DFT results

Compound & Symmetry & Theory & Result \\
\hline
Mg4Au3Zn & P4/mmm & r²SCAN & nearest neighbours (Mg–Au) 2.79 Å; nearest neighbours (Mg–Zn) 2.84 Å \\
trigonal Ba6Sr10Ca & P-31m, no. 162 & r²SCAN & field gradient Vzz (Ba) -3.56 ×10²¹ V/m²; field gradient's asymmetry (Ba) 0.56; quadrupole coupling size (Ba) 20.3 MHz; highest NQR line (Ba) 10.7 MHz; field gradient Vzz (Ca) 1.02 ×10²¹ V/m²; field gradient's asymmetry (Ca) 0.12 \\
monoclinic RbTl2Br4 & P2/m, no. 10 & r2SCAN+rVV10 shifted to the HSE06 gap & theoretical onset above band gap 0.17 eV; onset of direct absorption at 10 per μm 0.75 eV; direct absorption at 589 nm 0.014 per μm; efficiency of an ideal solar cell 0.5 μm thick by direct absorption 6.8 % \\
triclinic SrVF6 & P-1, no. 2 & r2SCAN+U & mean spins with what they induce (V) 1 μB \\
Hf2Al6Si & C2/m & r²SCAN & states at the Fermi level per eV per atom of its element (Hf 5d) 0.69; states at the Fermi level per eV per atom of its element (Al 3p) 0.23; states at the Fermi level per eV per atom of its element (Si 3p) 0.14 \\
hexagonal EuCoOS & P63mc, no. 186 & r²SCAN & theoretical whole band gap of the insulating spin 2.70 eV \\
orthorhombic Sr3PdAs4 & Immm, no. 71 & r2SCAN+rVV10 & bulk modulus 55 GPa \\
trigonal Cs2TiNb6O18 & P-3m1, no. 164 & HSE & theoretical least direct gap 4.16 eV; theoretical band gap with spin-orbit coupling 4.07 eV \\
Zr4CoPt & I422 & r²SCAN & log moment slope with log volume 4.26; hydrostatic bulk modulus 123 GPa \\
tetragonal TiCo2Pt & P4/mmm, no. 123 & r²SCAN & site moments (Ti) -0.59 μB; site moments (Co) 1.44 μB \\
monoclinic Pd2Se3 & C2/m, no. 12 & r²SCAN & width of hyperbolic range 0.00 eV; mean interband ε2 from 800 to 2500 nm 36 \\
tetragonal Sc2CrPd9 & P4/mmm, no. 123 & r²SCAN & volume 15 Å³ per atom \\